Computed values

crystal	case	theory	remark	result
amorphous oxide with a metal composition of In:Ga:Zn = 1:3:6	Zn atom (neighbours O at 1.88, 1.91, 2.04 and 2.12 Å; nearest metal Zn at 2.80 Å; 2.62 Å from the defect) at an O vacancy (charge +1; the missing O was bonded to 1 Ga and 2 Zn; nearest metals Ga at 1.6 Å, Zn at 1.7 Å, Zn at 2.6 Å, Ga at 3.0 Å and Zn at 3.7 Å)	HSE06 on r²SCAN geometries	a learned potential made the glass; this form is never the stable one in HSE06	spin-up minus spin-down s-electron count in the atomic PAW sphere -0.001 electrons; p component of the local spin magnetization in the PAW sphere -0.001 electrons; d contribution to the atomic spin moment inside the PAW sphere 0.001 electrons
N substituting for one Ti atom at a depth of 4.0 Å in Al-terminated Al3Ti(110)	N does not stay on-site when relaxed	r²SCAN+rVV10 on rescaled rev-vdW-DF2 geometries	the same calculation in rev-vdW-DF2 missed its lab check on pure metals	energy change on replacing one titanium atom with nitrogen drawn from gaseous NH3 less 3/2 H2, the removed atom going to solid titanium 2.47 eV
pristine cobalt (0001) substrate	C atom (bonded to H and 2 O) of intact adsorbed HCOOH, surface concentration Γ = 1.19 nm⁻²	PBEsol ΔSCF on r²SCAN+rVV10 geometries	not checked against measurements	work-function-corrected C 1s binding-energy shift (φ of the adsorbate-free surface added) relative to C coordinated by H and 2 O in the free HCOOH molecule -3.14 eV
clean (110) surface of tungsten	reaction [C8H20NSi]* + HfCl4 → Cl* + [C8H20NSi]HfCl3* at a full inhibitor layer of butyl(dimethylamino)dimethylsilane (bound by SiMe2(nBu)(NMe2) → SiC8H20N* + ½ H2; 2.0 per nm²), less one molecule per cell,, 1.48 nm² supercell	rev-vdW-DF2//r²SCAN+rVV10	not checked against measurements; from a constrained structure, not a true saddle	transition-state energy relative to the separated reactants 0.53 eV; barrier height measured from the adsorbed state 1.04 eV